{"compound": "ZnGaInO4", "space_group": "P2/m", "system": "Ga–O complex (Ga(Zn)–O(i)), Ga and Zn ordered in rows, charge 0, spin 1/2, about C1 symmetry, nucleus: Ga with 5 O at 1.88 to 1.92 Å, part of the defect, 1.88 Å from the atom with the most spin", "method": "PBEsol on HSE06 geometries", "remark": "this charge is never the stable one; the isotropic part lacks core polarization", "isotropic ⁶⁹Ga hyperfine coupling a [MHz]": -74.2, "axial ⁶⁹Ga hyperfine coupling b (A∥ = a + 2b) [MHz]": 1.85}
{"compound": "wurtzite GaN", "space_group": "P63mc", "system": "Al on Ga's site next to interstitial N, charge +1, spin 1, about Cs symmetry, nucleus: Ga with 4 N at 1.92 to 1.95 Å, 4.56 Å from the atom with the most spin, mean of 2 alike", "method": "DD-PBE0 on HSE06 geometries", "remark": "the isotropic part lacks core polarization", "isotropic ⁶⁹Ga hyperfine coupling a [MHz]": 6.32, "axial ⁶⁹Ga hyperfine coupling b (A∥ = a + 2b) [MHz]": 0.97}
{"compound": "β-Ga2O3", "system": "Ga vacancy (VGa), charge -2, spin 1/2, on the Ga site with 4 O at a mean 1.84 Å, about Cs symmetry, nucleus: Ga with 6 O at 1.87 to 2.21 Å, part of the defect, 6.55 Å from the atom with the most spin", "method": "DD-PBE0 on HSE06 geometries", "remark": "the state is in doubt; the isotropic part lacks core polarization", "isotropic ⁶⁹Ga hyperfine coupling a [MHz]": -0.57, "axial ⁶⁹Ga hyperfine coupling b (A∥ = a + 2b) [MHz]": 0.07}
{"compound": "GaAs", "system": "P replacing Ga (PGa), charge +1, spin 1/2, about C3v symmetry, nucleus: Ga with 4 As at 2.44 to 2.49 Å, 2.49 Å from the atom with the most spin, mean of 3 alike", "method": "HSE06", "remark": "rough, as it's sensitive to the k-mesh; the isotropic part lacks core polarization", "isotropic ⁶⁹Ga hyperfine coupling a [MHz]": -17.9, "axial ⁶⁹Ga hyperfine coupling b (A∥ = a + 2b) [MHz]": 0.41}